Calculated properties

- B-niobium pentoxide (C2/c, no. 15), substitutional Rh impurity at the Nb site: r2SCAN meta-GGA (remark: the spin is unsure) Rh local moment for q = +1 (PAW sphere) 1.22 Bohr magnetons, Rh local moment for q = 0 (PAW sphere) 0.95 Bohr magnetons, Rh local moment for q = -1 (PAW sphere) 0.58 Bohr magnetons